DFT results

Cu2SnGaP4 (I-4); r²SCAN; V/N: 20 Å³/atom
BaSr2CdTe4 (Cmmm); MN15-L; calculated minimum direct energy gap: 1.497 eV
Ga2Al2PN3 (R3m, rhombohedral); DFT-LDA; V/N: 13 Å³/atom
AlPOTe2Se (P1, triclinic); r²SCAN; Te–neighbour distance averaged over the 2 closest atoms: 2.541 Å
B2AsSb (P-4m2), +3% shear strain between [100] and [001]; r²SCAN; lowest zone-center optical phonon frequency (negative if imaginary): 161.1 cm⁻¹; mean phonon thermal conductivity κph at a temperature of 300 K: 282.1 W/(m K); κL (⊥ c, 300 K): 321.6 W/(m K); κL along the c axis at 300 K: 202.9 W/(m K); average κL at 300 K (isotopically pure): 377.8 W/(m K)
scandium tantalate (P21/c, monoclinic); MGGAC; effective mass of electrons: 0.70 m₀
Ti2SnS3Se3 (P3m1, trigonal); r²SCAN (remark: doubtful: it includes the strain energy of another functional's geometry); enthalpy of formation: -1.1 eV atom⁻¹
NbWMo2 (Imm2, orthorhombic); HSE; V/N: 16 Å³/atom
TaPtSe3Te (Cm); DFT-LDA (remark: doubtful: it includes the strain energy of another functional's geometry); enthalpy of formation: -0.5 eV atom⁻¹
AuCoTe2 (P63/mmc, hexagonal); PET-MAD-S 1.6 (machine-learned potential); elastic constant C44: 8.11 GPa; polycrystalline Poisson's ratio ν (Hill average): 0.367; speed of sound (longitudinal, polycrystalline): 3.403 km s⁻¹; polycrystalline transverse sound velocity: 1.560 km s⁻¹; Debye characteristic temperature from elastic data: 181.3 K
ordered In0.5Ga0.25Al0.25P (Cm, monoclinic), -3.6% biaxial strain parallel to (100); evGW0@PBEsol; calculated band gap Eg: 1.4 eV [expt.: unstrained In0.5Ga0.25Al0.25P (alloy, F-43m): band gap = 2.25 eV (disordered alloy, at direct-indirect crossover composition)]
MgCuO2 (P4/mmm, tetragonal); BLYP; elastic constant C44: -9.27 GPa